First-principles data

- reaction Ir(C2H4)2(acac)* → Ir(CH3C(O)CC(CH3)O)(C2H4)2* + H* on Ir(111) precovered with 6.2 CH3 per nm², 1.61 nm² cell, acac: acetylacetonate: rev-vdW-DF2 TS C···H distance (bond cleavage) 1.57 Å, imaginary frequency of the transition state (magnitude, rigid slab) 770 cm⁻¹, net Bader charge of the adsorbate at the transition state -0.29 e, ZPE correction to Ea,fwd -0.18 eV
- CoCp(CO)2 adsorbed on bare rutile TiO2(110), adsorbed as the whole molecule, 0.87 per square nanometre: r2SCAN+rVV10 shortest O(adsorbate)-Ti(surface) bond length 2.31 Å, largest Δd(Co-C) on adsorption -0.042 Å, largest change in d(C–C) from the free to the adsorbed molecule 0.035 Å, largest Δd(C-O) on adsorption 0.019 Å
- stepped Rh(100) surface with a single Zn adatom at a close-packed step: RPBE (remark: the same calculation in r2SCAN+rVV10 missed its lab check on barriers) terrace hopping barrier, upper terrace 0.519 eV, hop barrier for an adatom attached at the step's foot, moving along the step 0.404 eV, descent saddle-point energy for the hop mechanism, relative to the upper-edge adsorption site 0.659 eV, ESB for a descending hop (descent transition state relative to terrace transition state) 0.191 eV, downhill exchange barrier at the step, from the upper edge 1.240 eV, ΔEES for the exchange mechanism, ETS(descent) − ETS(terrace) 0.772 eV
- reactant-side complex (gas-phase protolysis, AlH(CH3)2 + CH3SH → AlH(CH3S)(CH3) + CH4), multiplicity: singlet: ωB97M-V//ωB97X-D3(BJ) (remark: not checked against measurements) enthalpy minus the summed enthalpies of the isolated reactants, all at 298 K -59.3 kJ/mol
- amorphous In-Ga-Zn oxide (In:Ga:Zn = 2:1:1), In atom (bonded to 5 O; 2.69 Å from the defect) at interstitial H (charge -1; as H on metal; nearest metals In at 1.8 Å, In at 2.7 Å, Zn at 2.8 Å, Zn at 2.9 Å and Zn at 3.5 Å): LAK on r2SCAN geometries (remark: such values missed their lab check, which had only other elements; a learned potential made the glass; usually not the lowest form at this charge) ¹¹⁵In NMR quadrupolar coupling parameter C_Q -315 MHz
- a free-standing (110) film of 6 cation layers cut from tetragonal (P42/nmc) ZrO2, indexed on a 3.6 × 3.6 × 5.2 Å cell, with 2 × (O added as a peroxide) on each face per 26 Å² cell: r2SCAN+rVV10 (remark: not checked against measurements; the bare film is only metastable; it may have no barrier to the lower form; only metastable) oxygen adsorption energy E_ads per adatom in the peroxo configuration, with respect to the clean film and O2 (exothermic if negative) -0.158 eV, change in ionization potential relative to the bare film (from the bulk VBM, averaged over both surfaces) 0.34 eV
- interstitial F near the interface of amorphous Al2O3 on amorphous InGaZn4O7, 0.3 Å into the amorphous Al2O3 from interface 1, bonded to 2 Al at charge +3, bonded to 1 Al + 1 Zn at charge -1: DFT-HSE06 (remark: one site in one model; a metastable level; the glass itself may hold the carrier; this method missed its lab check; includes rebonding) vertical charge transition level above the VBM of amorphous InGaZn4O7 (charge 0 → -1) 2.52 eV, Franck-Condon shift in the final state of the 0 → -1 charge transition 1.64 eV, ΔQ (0/-1) 4.4 amu^½ Å
- Ge(001)-(2×1), bare except at the reaction site, reaction CH3* + H* → CH4(g) (recombinative desorption) at neighbouring atoms of two dimers in one row (Ge-CH3 and Sn-H), 2.56 nm² surface cell: r2SCAN+rVV10 change in activation barrier due to zero-point energy -0.08 eV, change in the reaction energy on including ZPE, with the products fully separated 0.04 eV
- a-InGaZnO (In:Ga:Zn = 5:1:6), O atom (bonded to 2 In and 2 Zn; 3.37 Å from the defect) at an O vacancy holding two H (charge 0; as one H on metal and a hydroxyl; the missing O was bonded to 2 In and 1 Ga; nearest metals Ga at 1.9 Å, In at 2.3 Å, In at 2.5 Å, Zn at 3.2 Å and Zn at 3.8 Å): DFT-r2SCAN (remark: such values missed their lab check; a learned potential made the glass; it may ionize in a larger cell) ¹⁷O quadrupolar coupling constant C_Q 4.57 MHz, ηQ 0.67
- Ge–Ge bond scission in Ge(OH)3-GeH3 (Ge cluster model) by aqueous HF2⁻ in the presence of NH4⁺, with 3 extra water molecules treated explicitly, 1 mol L⁻¹ preassembled etchant, via an associative pathway: ωB97M-V/SMD//B3LYP-D4 (remark: this method missed its lab check) ΔG of the reactant complex vs. separated reactants (25 °C) 31.9 kJ/mol, Gibbs free energy of the first transition state (Ge-F bond formation and H transfer) relative to the separated reactants at 25 °C 50.7 kJ/mol, Gibbs free energy of the first intermediate (adduct) relative to the separated reactants at 25 °C 32.7 kJ/mol, G(TS2) − G(separated reactants) for the Ge–Ge bond-breaking step at 25 °C 146.3 kJ/mol, ΔG(separated reactants → Int2) at 25 °C, with the bond cleaved and a new substituent on the central atom 140.4 kJ/mol, Gibbs free energy of TS3 (H transfer) relative to the separated reactants at 25 °C 148.1 kJ/mol
- reaction CH3* → CH2* + H* on Ni-terminated δ-Ni2Si(100) (axes b < a < c) precovered with 7.6 CH3 per nm², surface cell area 1.05 nm²: rev-vdW-DF2 (remark: the layer rearranges into a higher form than its reference, and a lower one may exist; the search may have missed a lower arrangement of the layer) TS C···H distance (bond cleavage) 1.70 Å, imaginary frequency of the transition state (magnitude, rigid slab) 931 cm⁻¹, net Bader charge of the adsorbate at the transition state -0.81 e, ZPE correction to Ea,fwd -0.13 eV
- OH/NH-terminated β-Si3N4(0001) (6.0 OH/nm², 6.0 NH/nm²), etch step (*N)2(*NH)SiF + HF(g) + NH3(g) → (*N)(*NH)SiF2 + *NH + NH3(g) (HF breaking the Si-N back bond (to *N), with NH3 as the proton's relay), 1.50 nm² surface cell: r2SCAN+rVV10 (remark: this method missed its lab check on barriers; a proton is already shared or passed in the adsorbed state; the surface is metastable, as it has a lower form) E(TS) − E(adsorbed reactants) 1.15 eV
- amorphous In-Ga oxide (In:Ga = 1:2), In atom (bonded to 5 O at 2.06 to 2.21 Å), defect-free, quenched sample 3: r2SCAN with semicore states (remark: such values missed their lab check, which had only other elements; a learned potential made the glass) ¹¹⁵In NMR quadrupolar coupling parameter C_Q -135 MHz
- normal Si–N bond at the polar-face nitrided SiO2/4H-SiC interfaces, 0.3 Å into the amorphous SiO2 from interface 1, the Si face, (0001), of 4H-SiC against nitrided SiO2, total charge 0, reaction: among the atoms of Si-N + HCl, a step that breaks Si-C and Cl-H and forms Si-Cl, Si-C and N-H: r2SCAN+rVV10 (remark: one path at one site in one model; a more direct path may be much lower; more than one step, with one saddle converged; not checked against measurements) reverse reaction barrier 1.92 eV
- hydrogenated amorphous SiC with 42 atomic percent hydrogen (simulated as Si40C44H60), reaction Si-C + H2S → Si-SH + H-C of one molecule with one Si-C bond, at one 1.9 Å bond chosen for a low-lying TS, where the attacked Si has 4 C neighbors and the leaving C has 4 Si, at 84°, 104° and 136° to the bond: rev-vdW-DF2 on r2SCAN+rVV10 geometries (remark: not checked against measurements; the glass is a bond-switching model) energy of the unreacted molecule adjacent to the bond vs. the isolated molecule and guest-free glass 0.06 eV
- F interstitial near the amorphous HfO2/amorphous InGa3Zn2O8 interface, site in a-InGa3Zn2O8 at 5.4 Å from interface no. 1, bound to 1 Ga in the +1 state and to 2 Zn in the -1 state: DFT-r2SCAN (remark: one site in one model; shallow levels aren't counted; includes a wider rearrangement of the stack; the defect moves or rebonds away from this site) thermodynamically stable charge state with EF at the valence band maximum of amorphous InGa3Zn2O8 1 e, q at EF = E_CBM of amorphous InGa3Zn2O8 -1 e
- amorphous Ga-Zn oxide (Ga:Zn = 1:1), O atom (bonded to 1 Ga and 3 Zn; 3.27 Å from the defect) at an O vacancy (charge +2; the missing O was bonded to 2 Ga and 1 Zn; nearest metals Zn at 2.0 Å, Ga at 2.2 Å, Ga at 2.9 Å, Zn at 3.3 Å and Ga at 3.5 Å): LAK on r2SCAN geometries (remark: such values missed their lab check; a learned potential made the glass) ¹⁷O quadrupolar coupling constant C_Q -2.88 MHz
- wurtzite-structure ZnO(0001) fluorinated with 5.6 bridging F/nm², etch step *ZnF2 + HF(g) → *ZnF2-F + H (on 1 O), where F is shared with Zn and Zn (HF splitting its H-F bond), 1.08 nm² surface cell: r2SCAN+rVV10 (remark: the polar slab has an unscreened field) ZPE correction to E_ads (before reaction) 0.05 eV, change in zero-point energy from the separated reactants to the product 0.10 eV
- beta-gallium(III) oxide, Sr_{Ga} defect, charge +1, spin 1, on the Ga site with 6 O at a mean 2.00 Å, about Cs symmetry, nucleus: O with 3 Ga at 1.87 to 2.08 Å, 2.36 Å from the atom with the most spin, mean of 2 alike: DFT-HSE06 (remark: a lower, rearranged state exists) principal component of A(¹⁷O) with the smallest absolute value -7.81 MHz, intermediate-magnitude principal value of the ¹⁷O hyperfine tensor -8.11 MHz, ¹⁷O principal hyperfine coupling constant (largest in magnitude) -89.7 MHz, core spin-polarisation contribution to A_iso(¹⁷O) 23.3 MHz
- zinc blende gallium(III) arsenide, S_{As}-Si_{Ga} complex, charge state 0, C_3v symmetry: HSE06 at r2SCAN's lattice average S–Ga bond length (3 bonds of the defect S, 64-site supercell, single k-point) 2.346 Å, average Si–As bond length (3 bonds of the defect Si, 64-site supercell, single k-point) 2.436 Å
- dissociation of adsorbed SiH3Cl into adsorbed SiH2Cl and H on the Co-covered, Si-terminated CoSi2(111) surface (5.4 Co nm⁻²), surface cell area 1.12 nm²: rev-vdW-DF2 (remark: this method missed its lab check on clean surfaces' barriers; DFT didn't follow the whole path) activation barrier for the back reaction starting from separately adsorbed products 0.36 eV, apparent activation barrier, referenced to the gas-phase reactant -2.34 eV
- OH⁻ + N(CH3)4⁺ cleavage of the B-O bond, borosilicate glass cluster model B(OH)F-OSi(OH)3, in water, with 3 extra water molecules treated explicitly, 1 mol L⁻¹ preassembled etchant, via an associative pathway: B3LYP-D4/C-PCM (remark: this method missed its lab check) increase in Gibbs energy at 25 °C across the pair of points setting the barrier in ωB97M-V 62.2 kJ/mol
- single Co adatom on Ru(0001) with 0.25 ML Sb substituted into the top layer: transition-state theory on PBEsol (remark: not checked against measurements; the added element's arrangement is assumed) per-path rate constant for hopping in the lowest-barrier direction at 25 °C 2.6 s⁻¹, per-path rate constant for hopping in the lowest-barrier direction at 100 °C 670 s⁻¹, per-path rate constant for hopping in the lowest-barrier direction at 250 °C 380000 s⁻¹, per-path rate constant for hopping in the lowest-barrier direction at 400 °C 1.3e+07 s⁻¹
- a-InGaZnO (In:Ga:Zn = 3:2:1), O atom (neighbours Ga at 1.83 Å (which has 4 O), Zn at 2.06 Å (4 O), In at 2.14 Å (5 O), Zn at 2.16 Å (5 O); 2.58 Å from the defect) at an O vacancy (charge +2; the missing O was bonded to 2 In and 1 Ga; nearest metals In at 2.2 Å, Ga at 2.3 Å, In at 2.6 Å, In at 3.0 Å and Ga at 3.4 Å), broadening = 1 eV, energy calibrated to expt. ZnO peak: LAK with a full core hole on r2SCAN geometries (remark: such values missed their lab check; a learned potential made the glass) O K-edge XANES onset energy at σ = 0.25 Mb 531.93 eV, absorption-weighted mean photon energy ⟨E⟩ at the O K edge from 528 to 548 eV 538.46 eV, O K-edge NEXAFS peak energy (sole peak) 537.3 eV
- amorphous InGaZnO4 bearing 6.9 OH groups per square nanometer, C atom (in C2H6AlO; bonded to 3 H and C) of the adsorbed product of the step O-AlEt2* + H2O → O-AlEt(OH)* + C2H6 (earlier: AlEt3 monomer binds at O-H and loses Et as C2H6), areal coverage of 0.86 per square nanometer: PBEsol ΔSCF on r2SCAN+rVV10 geometries (remark: its lab check passed, but had no case like this; one small patch, and a learned potential made the glass; the surface is metastable, as it has a lower form; the product may have lower forms) BE(C 1s) relative to E_vac of the surface prior to adsorption (single-line experimental calibration) 289.17 eV
- polar orthorhombic Hf0.5Zr0.5O2 (space group Pca2_1) with 6.25% of the cations replaced by La and 6.25% by Ta, uniform switching with polar-spacer interchange, (001) film, ε_biax = -2%, one quasirandom Hf14Zr14La2Ta2O64 cell: HSE06 on r2SCAN+rVV10 geometries computed VBM–CBM gap (at the transition state) 5.40 eV
- gallium aluminum phosphide (GaAl3P4) (P-43m), Li_{Ga} defect, atomically ordered alloy: DD-RSH-CAM (remark: not converged with the cell's size) (-/0) thermodynamic transition level above the valence band edge 0.59 eV, (-/0) thermodynamic transition level below the conduction band edge 1.87 eV, (2-/-) thermodynamic transition level above the valence band edge 0.93 eV, (2-/-) thermodynamic transition level below the conduction band edge 1.53 eV
- ruthenium aluminide (Pm-3m), substitutional Mn-Mn pair on Al sites, isostructural with CsCl, 108 atomic sites per supercell: DFT-r2SCAN d(Mn–Mn) in the lowest-energy structure found 4.23 Å
- magnesium zinc oxide (MgZnO2) (Pmc2_1), N_{O} defect, ordered alloy, 2a site coordinated by 2 Mg and 2 Zn at an average distance of 1.98 Å: DFT-HSE06 r_min(N–O), charge state q = +3 1.25 Å, displacement of N from the lattice site in charge state +3 0.76 Å, r_min(N–Zn), charge state q = 0 1.96 Å, displacement of N from the lattice site in charge state 0 0.10 Å, r_min(N–Zn), charge state q = -1 1.91 Å, displacement of N from the lattice site in charge state -1 0.05 Å
- orthorhombic-phase Hf0.5Zr0.5O2 layer contacted on both sides by tungsten (001), Zr atom (bonded to 5 O at 2.03 to 2.33 Å and 1 H at 2.11 Å; bonded to the added H; 3.0 Å into the orthorhombic Hf0.5Zr0.5O2 from the electrode's outer plane that the polarization points away from) at interstitial H (1.5 Å into the orthorhombic Hf0.5Zr0.5O2 from the electrode's outer plane that the polarization points away from) in a stack: PBEsol ΔSCF on r2SCAN geometries (remark: atoms' shifts narrowly missed their lab check; one small model of the interface; without the defect, a final state screened by an electron from the metal, up to 1 eV under the poorly screened one; a final state screened by an electron from the metal, up to 1 eV under the poorly screened one) ΔBE (Zr 3d, same atom, with defect minus without) 0.12 eV, Zr 3d initial-state shift referenced to the same atom without the defect 0.16 eV, Zr 3d chemical shift due to final-state effects, relative to the same atom in the defect-free system -0.04 eV
- tungsten vacancy at the silicon/tungsten-terminated (110) face of WSi2 in the C11b structure, unreconstructed: DFT-r2SCAN (remark: not checked against measurements; this ideal face wouldn't be stable in equilibrium; may not be converged with the cell's size) effective formation energy for the stoichiometric composition of the bulk at 300 °C, relative to that bulk -0.27 eV
- Sr-doped tetragonal (P42/nmc) Hf0.5Zr0.5O2 with Sr on 3.12% of cation sites and compensating vacancies on 1.56% of O sites, on a (111) polar-phase template at +2% epitaxial strain, in its own energetically favored orientation, one Zr16Hf15SrO63 quasirandom configuration: DFT-PBEsol (remark: the same calculation in r2SCAN+rVV10 missed its lab check; the tetragonal cell is distorted, and is tetragonal only on average) ΔE vs. polar Pca21 film 17.8 meV per formula unit